r²SCAN+rVV10//rev-vdW-DF2 run on Ta(CH3O)3(NH3)* isomerization to Ta(CH3OH)(CH3O)2(NH2)* on ε-TaN(10-11) (N termination) (remark: this method puts whole depositions too far uphill) finished: reaction energy (each species adsorbed separately) = 0.45 eV